Computed values

DFT (LDA) predicts that SrHfBi6 (P4/mmm) has a volume per atom of 28.9 Å³/atom.
PET-OMat-S (machine-learned potential) gives the (110) surface plane of D03 Fe3Ni (slab thickness = 4.0 Å) a surface energy σ of 2.15 J m⁻².
DFT (PBE) gives the (001) surface of alpha-Sn (Fd-3m) (16.3 Å film, hydrogen-capped) an EA of 4.47 eV.
MACE-MPA-0+D3(BJ) (machine-learned potential) predicts that Si substituting for Ge in BaHgGeSe4 (Ama2) (1 in 4) has a substitution energy E_sub of -0.60 eV.